DFT results

DFT-PBEsol run on Mn4Co3CuZn8 (#69) (remark: doubtful: the cell and its end members may not have kept one structure) finished: energy of mixing from MnCoZn2 and MnCuZn2 in the Pmmm structure = 3.532 meV/atom